DFT results

Crystal & Symmetry & System & Functional & Remark & Result \\
\hline
the gas-phase dissociative electron attachment e⁻ + CrMe → Cr + CH3⁻ & - & - & r²SCAN-D4//ωB97X-D3(BJ) & not checked against measurements & thermochemical threshold energy at 0 K 1.95 eV \\
SiH$_2$Cl$_2$/Pt(111), clean surface & - & coverage 0.94 per nm², reacted: split into SiCl2 (on Pt) and 2 × H (on Pt), 2 Si-H bonds opened & vdW-DF2 & the same calculation in r2SCAN+rVV10 missed its lab check & reactive adsorption energy from the gas (negative if exothermic) -1.74 eV \\
SiHCl$_3$ + AlH(CH$_3$)$_2$ → SiH$_2$Cl$_2$ + Al(CH$_3$)$_2$Cl (gas-phase ligand exchange) & - & - & ωB97M-V//ωB97X-D3(BJ) & not checked against measurements & reaction enthalpy at 298 K -77.6 kJ/mol; Gibbs energy of reaction at 100 °C and 1 bar -79.4 kJ/mol; Gibbs energy of reaction at 200 °C and 1 bar -79.7 kJ/mol; Gibbs energy of reaction at 300 °C and 1 bar -80.0 kJ/mol; Gibbs energy of reaction at 400 °C and 1 bar -80.2 kJ/mol \\
gaseous HfCl2(NMe2)2 & - & name: dichlorobis(dimethylamido)hafnium & ωB97M-V without VV10//ωB97X-D3(BJ) & not checked against measurements & mean static electronic polarizability 20.6 Å³ \\
cubic MgO & Fm$\bar{3}$m & substitutional sulfur on the oxygen site, overall spin moment 1 μB when the defect charge is +1, 0 μB when it is 0 & HISS & such values missed their lab check & emission width at 0 K (electron capture at charge +1) 0.68 eV \\
cubic W & Im$\bar{3}$m & freestanding [100]-oriented nanowire, 1.27 nm in diameter,, 25-atom repeat unit, axial transport at 300 K & PBEsol + non-self-consistent spin-orbit coupling on rescaled r²SCAN geometries & not checked against measurements & ballistic conductance (Fermi level shifted by -0.2 eV) 14.1 G₀; ballistic conductance (Fermi level shifted by -0.1 eV) 17.4 G₀; ballistic conductance (Fermi level shifted by +0.1 eV) 14.7 G₀; ballistic conductance (Fermi level shifted by +0.2 eV) 13.1 G₀ \\
pristine Ru(0001) & - & ordered monolayer of the alcohol C18H38O (R-OH → RO* + ½ H2, R = octadecyl), molecular coverage 3.97 nm⁻², 1 per periodic cell & rev-vdW-DF2 & this kind of calculation missed its lab check; such tilts were far too large & tilt of the tails from the surface normal 46 degrees \\
the gas-phase reaction SiMe2(NMe2)2 → SiMe2(NMe2) + NMe2 & - & - & a collision-limit estimate on PBE0-D3(BJ) & not checked against measurements & log10 of an upper bound on the high-pressure rate constant in s⁻¹ (200 °C) -21.3; log10 of an upper bound on the high-pressure rate constant in s⁻¹ (300 °C) -14.1; log10 of an upper bound on the high-pressure rate constant in s⁻¹ (400 °C) -9.0 \\
amorphous SiO2 with 4.1 OH per nm² & - & reaction OH* + phenol → OPh* + H2O, 1.45 nm² cell & r²SCAN+rVV10 & not checked against measurements; one patch of a glass that a learned potential made; the slab has a lower form & reaction energy (from the separated reactants to the adsorbed products) -0.69 eV; reaction energy (from the separated reactants to the separated products) -0.10 eV; desorption energy of the gaseous product 0.59 eV \\
the gas-phase dissociative electron attachment e⁻ + NbCl5(PH3) → NbCl5⁻ + PH3 & - & - & r²SCAN-D4//ωB97X-D3(BJ) & not checked against measurements & thermochemical threshold energy at 0 K -2.43 eV \\
the gas-phase dissociation BaI → Ba + I & - & - & B2GP-PLYP-D3(BJ)//ωB97X-D3(BJ) & not checked against measurements; the neutral has a lower form & bond dissociation energy at 0 K 3.49 eV \\
β-Ga$_2$O$_3$ & C2/m & vacancy–sulfur complex (Va$_{\mathrm{O}}$–S$_{\mathrm{O}}$), most stable configuration on the diffusion path & PBEsol & not checked against measurements & relaxation volume (charge +2, Fermi level at the valence band top) 14.5 Å³; relaxation volume (charge +2, Fermi level at the conduction band bottom) 29.2 Å³ \\